Calculated properties

Crystal & Space group & Case & Functional & Lattice constant a [Å] & Lattice constant b [Å] & Lattice constant c [Å] & Mean distance from the doped site to its 4 nearest neighbours [Å] & Change in volume per atom [%] \\
\hline
Si3C & Pmn21 & B substituting for C, 1 in 8 & GGA-PBEsol & 3.337 & 5.801 & 6.099 & 2.002 & 0.779 \\